- Cs4BeP2 (space group R-3m): DFT (r2SCAN) calculated min. direct gap 1.681 eV